a collision-limit estimate on CCSD(T)//PBE0-D3(BJ) predicts that the gas-phase reaction Sc(vinyl)3 → Sc(vinyl)2 + vinyl (remark: not checked against measurements) has a log10(k∞,max/s⁻¹) at 200 °C of -21.4, a log10(k∞,max/s⁻¹) at 300 °C of -14.4 and a log10(k∞,max/s⁻¹) at 400 °C of -9.5.
a collision-limit estimate on ωB97M-V//PBE0-D3(BJ) gives the gas-phase reaction YCp2Br → YCp2 + Br (remark: not checked against measurements) a log10(k∞,max/s⁻¹) at 200 °C of -34.6, a log10(k∞,max/s⁻¹) at 300 °C of -25.4 and a log10(k∞,max/s⁻¹) at 400 °C of -19.0.
a collision-limit estimate on r²SCAN-D4//PBE0-D3(BJ) predicts that the gas-phase reaction Ru(CO)4 → Ru(CO)3 + CO (remark: not checked against measurements) has a log10(k∞,max/s⁻¹) at 200 °C of -1.7, a log10(k∞,max/s⁻¹) at 300 °C of 1.8 and a log10(k∞,max/s⁻¹) at 400 °C of 4.2.
a collision-limit estimate on PBE0-D3(BJ) predicts that the gas-phase reaction Se(OH)2 → Se(OH) + OH (remark: not checked against measurements) has a log10(k∞,max/s⁻¹) at 200 °C of -13.1, a log10(k∞,max/s⁻¹) at 300 °C of -7.7 and a log10(k∞,max/s⁻¹) at 400 °C of -3.9.
a collision-limit estimate on CCSD(T)//PBE0-D3(BJ) gives the gas-phase reaction Hf(OH)(OMe)3 → Hf(OMe)3 + OH (remark: not checked against measurements) a log10(k∞,max/s⁻¹) at 200 °C of -41.3, a log10(k∞,max/s⁻¹) at 300 °C of -30.9 and a log10(k∞,max/s⁻¹) at 400 °C of -23.5.
a collision-limit estimate on ωB97M(2)//PBE0-D3(BJ) predicts that the gas-phase reaction CuCl(C2Me2) → CuCl + butyne (C2Me2: 2-butyne, butyne: 2-butyne) (remark: not checked against measurements) has a log10(k∞,max/s⁻¹) at 200 °C of -4.0, a log10(k∞,max/s⁻¹) at 300 °C of -0.3 and a log10(k∞,max/s⁻¹) at 400 °C of 2.2.
a collision-limit estimate on ωB97M-V//PBE0-D3(BJ) gives the gas-phase reaction CrCp(CO)2(NO) → CrCp(CO)(NO) + CO (remark: not checked against measurements; unsure, as CCSD(T) disagrees; spin-contaminated; a ground state's spin is unsure) a log10(k∞,max/s⁻¹) at 200 °C of 6.4, a log10(k∞,max/s⁻¹) at 300 °C of 8.6 and a log10(k∞,max/s⁻¹) at 400 °C of 10.1.
a collision-limit estimate on ωB97M(2)//PBE0-D3(BJ) predicts that the gas-phase reaction [AlF3]2 → 2 AlF3 (remark: not checked against measurements) has a log10(k∞,max/s⁻¹) at 200 °C of -3.7, a log10(k∞,max/s⁻¹) at 300 °C of 0.1 and a log10(k∞,max/s⁻¹) at 400 °C of 2.8.
a collision-limit estimate on ωB97M(2)//PBE0-D3(BJ) gives the gas-phase reaction AlMe2Cl(thf) → AlMe2Cl + THF (thf: tetrahydrofuran) (remark: not checked against measurements) a log10(k∞,max/s⁻¹) at 200 °C of 6.4, a log10(k∞,max/s⁻¹) at 300 °C of 8.5 and a log10(k∞,max/s⁻¹) at 400 °C of 10.0.
a collision-limit estimate on ωB97M-V//PBE0-D3(BJ) predicts that the gas-phase reaction Ti(OMe)4(NMe3) → Ti(OMe)4 + NMe3 (remark: not checked against measurements; at the collision or kT/h limit) has a log10(k∞,max/s⁻¹) at 300 °C of 13.1.
a collision-limit estimate on ωB97M-V//PBE0-D3(BJ) gives the gas-phase reaction ScPhCl2 → ScCl2 + Ph (remark: not checked against measurements) a log10(k∞,max/s⁻¹) at 200 °C of -18.1, a log10(k∞,max/s⁻¹) at 300 °C of -11.7 and a log10(k∞,max/s⁻¹) at 400 °C of -7.3.
a collision-limit estimate on r²SCAN-D4//PBE0-D3(BJ) gives the gas-phase reaction SnCl3(NiPr2) → SnCl3 + NiPr2 (remark: not checked against measurements) a log10(k∞,max/s⁻¹) at 200 °C of -3.5, a log10(k∞,max/s⁻¹) at 300 °C of 0.6 and a log10(k∞,max/s⁻¹) at 400 °C of 3.5.
a collision-limit estimate on CCSD(T)//PBE0-D3(BJ) predicts that the gas-phase reaction [NbH5]2 → 2 NbH5 (remark: not checked against measurements) has a log10(k∞,max/s⁻¹) at 200 °C of -14.1, a log10(k∞,max/s⁻¹) at 300 °C of -8.4 and a log10(k∞,max/s⁻¹) at 400 °C of -4.3.
a collision-limit estimate on ωB97M-V//PBE0-D3(BJ) gives the gas-phase reaction Ge(NHMe)4 → Ge(NHMe)3 + NHMe (remark: not checked against measurements) a log10(k∞,max/s⁻¹) at 200 °C of -16.9, a log10(k∞,max/s⁻¹) at 300 °C of -10.5 and a log10(k∞,max/s⁻¹) at 400 °C of -6.0.
a collision-limit estimate on ωB97M(2)//PBE0-D3(BJ) predicts that the gas-phase reaction Pb(OMe)4 → Pb(OMe)3 + OMe (remark: not checked against measurements) has a log10(k∞,max/s⁻¹) at 200 °C of -1.5, a log10(k∞,max/s⁻¹) at 300 °C of 2.1 and a log10(k∞,max/s⁻¹) at 400 °C of 4.7.
a collision-limit estimate on CCSD(T)//PBE0-D3(BJ) gives the gas-phase reaction ZnMe(SMe) → ZnMe + SMe (remark: not checked against measurements) a log10(k∞,max/s⁻¹) at 200 °C of -19.8, a log10(k∞,max/s⁻¹) at 300 °C of -13.3 and a log10(k∞,max/s⁻¹) at 400 °C of -8.7.
a collision-limit estimate on ωB97M(2)//PBE0-D3(BJ) predicts that the gas-phase reaction AlBr3(OH2) → AlBr3 + H2O (remark: not checked against measurements) has a log10(k∞,max/s⁻¹) at 200 °C of 5.2, a log10(k∞,max/s⁻¹) at 300 °C of 7.1 and a log10(k∞,max/s⁻¹) at 400 °C of 8.5.
a collision-limit estimate on PBE0-D3(BJ) gives the gas-phase reaction BeH2 → BeH + H (remark: not checked against measurements) a log10(k∞,max/s⁻¹) at 200 °C of -24.3, a log10(k∞,max/s⁻¹) at 300 °C of -17.1 and a log10(k∞,max/s⁻¹) at 400 °C of -12.1.
a collision-limit estimate on CCSD(T)//PBE0-D3(BJ) gives the gas-phase reaction GeMe3(NEt2) → GeMe3 + NEt2 (remark: not checked against measurements) a log10(k∞,max/s⁻¹) at 200 °C of -15.7, a log10(k∞,max/s⁻¹) at 300 °C of -9.5 and a log10(k∞,max/s⁻¹) at 400 °C of -5.2.
a collision-limit estimate on r²SCAN-D4//PBE0-D3(BJ) gives the gas-phase reaction PtBr → Pt + Br (remark: not checked against measurements; spin-orbit coupling is treated only roughly; a ground state's spin is unsure; the program warned about an electronic state) a log10(k∞,max/s⁻¹) at 200 °C of -16.2, a log10(k∞,max/s⁻¹) at 300 °C of -10.8 and a log10(k∞,max/s⁻¹) at 400 °C of -7.0.
a collision-limit estimate on PBE0-D3(BJ) gives the gas-phase reaction Ir(iPr-amd)(CO)2 → Ir(iPr-amd)(CO) + CO (iPr-amd: N,N'-diisopropylacetamidinato) (remark: not checked against measurements) a log10(k∞,max/s⁻¹) at 200 °C of -14.5, a log10(k∞,max/s⁻¹) at 300 °C of -8.8 and a log10(k∞,max/s⁻¹) at 400 °C of -4.8.
a collision-limit estimate on ωB97M(2)//PBE0-D3(BJ) predicts that the gas-phase reaction [CaH2]2 → 2 CaH2 (remark: not checked against measurements) has a log10(k∞,max/s⁻¹) at 200 °C of -6.2, a log10(k∞,max/s⁻¹) at 300 °C of -2.1 and a log10(k∞,max/s⁻¹) at 400 °C of 0.8.
a collision-limit estimate on PBE0-D3(BJ) gives the gas-phase reaction ZrEt → Zr + Et (remark: not checked against measurements; a ground state's spin is unsure; spin-orbit coupling is treated only roughly) a log10(k∞,max/s⁻¹) at 200 °C of -9.5, a log10(k∞,max/s⁻¹) at 300 °C of -5.0 and a log10(k∞,max/s⁻¹) at 400 °C of -1.8.
a collision-limit estimate on r²SCAN-D4//PBE0-D3(BJ) predicts that the gas-phase reaction SbMe2Ph → SbMe2 + Ph (remark: not checked against measurements) has a log10(k∞,max/s⁻¹) at 200 °C of -10.0, a log10(k∞,max/s⁻¹) at 300 °C of -4.9 and a log10(k∞,max/s⁻¹) at 400 °C of -1.4.
a collision-limit estimate on PBE0-D3(BJ) predicts that the gas-phase reaction GeCl2(PH3) → GeCl2 + PH3 (remark: not checked against measurements) has a log10(k∞,max/s⁻¹) at 200 °C of 11.5, a log10(k∞,max/s⁻¹) at 300 °C of 12.4 and a log10(k∞,max/s⁻¹) at 400 °C of 13.1.
a collision-limit estimate on ωB97M(2)//PBE0-D3(BJ) predicts that the gas-phase reaction MoF5(NEtMe) → MoF5 + NEtMe (remark: not checked against measurements) has a log10(k∞,max/s⁻¹) at 200 °C of -3.9, a log10(k∞,max/s⁻¹) at 300 °C of 0.2 and a log10(k∞,max/s⁻¹) at 400 °C of 3.1.
a collision-limit estimate on ωB97M(2)//PBE0-D3(BJ) gives the gas-phase reaction Zn(iPr-amd)2 → Zn(iPr-amd) + iPr-amd (iPr-amd: N,N'-diisopropylacetamidinato) (remark: not checked against measurements) a log10(k∞,max/s⁻¹) at 200 °C of -21.2, a log10(k∞,max/s⁻¹) at 300 °C of -13.7 and a log10(k∞,max/s⁻¹) at 400 °C of -8.4.
a collision-limit estimate on ωB97M(2)//PBE0-D3(BJ) predicts that the gas-phase reaction SnMe2(NH2)2 → SnMe2(NH2) + NH2 (remark: not checked against measurements) has a log10(k∞,max/s⁻¹) at 200 °C of -17.2, a log10(k∞,max/s⁻¹) at 300 °C of -11.0 and a log10(k∞,max/s⁻¹) at 400 °C of -6.7.
a collision-limit estimate on ωB97M-V//PBE0-D3(BJ) gives the gas-phase reaction [AlMe2(NEt2)]2 → 2 AlMe2(NEt2) (remark: not checked against measurements) a log10(k∞,max/s⁻¹) at 200 °C of -3.8, a log10(k∞,max/s⁻¹) at 300 °C of 0.5 and a log10(k∞,max/s⁻¹) at 400 °C of 3.4.
a collision-limit estimate on ωB97M-V//PBE0-D3(BJ) predicts that the gas-phase reaction SnF2 → SnF + F (remark: not checked against measurements; spin-orbit coupling is treated only roughly) has a log10(k∞,max/s⁻¹) at 200 °C of -39.6, a log10(k∞,max/s⁻¹) at 300 °C of -29.9 and a log10(k∞,max/s⁻¹) at 400 °C of -23.1.
a collision-limit estimate on ωB97M-V//PBE0-D3(BJ) predicts that the gas-phase reaction Pd(PF3)3 → Pd(PF3)2 + PF3 (remark: not checked against measurements) has a log10(k∞,max/s⁻¹) at 200 °C of 7.5, a log10(k∞,max/s⁻¹) at 300 °C of 9.3 and a log10(k∞,max/s⁻¹) at 400 °C of 10.6.
a collision-limit estimate on PBE0-D3(BJ) predicts that the gas-phase reaction Zr(OMe)3(OEt) → Zr(OMe)3 + OEt (remark: not checked against measurements) has a log10(k∞,max/s⁻¹) at 200 °C of -29.4, a log10(k∞,max/s⁻¹) at 300 °C of -20.7 and a log10(k∞,max/s⁻¹) at 400 °C of -14.6.